DFT results

Compound & Functional & Work of separation W$_{sep}$ [J m-2] & Shortest nearest-neighbor distance across the interface [Å] & Interface dipole barrier [eV] \\
\hline
cubic AlAs(110)/trigonal MgO$_{2}$H$_{2}$(0001) & r2SCAN+rVV10 & 0.209 & 2.72 & 0.181 \\